Ba1 Mo2 O16 P4 [P2<sub>1</sub>/c, monoclinic]
functional: r2SCAN+U
Pugh's ratio B/G: 1.71
longitudinal elastic wave velocity (v<sub>l</sub>): 5.67 km/s
transverse acoustic velocity: 3.25 km/s
average speed of sound: 3.61 km/s
T<sub>Debye</sub>: 454 K
minimum lattice thermal conductivity: 1.2 W/mK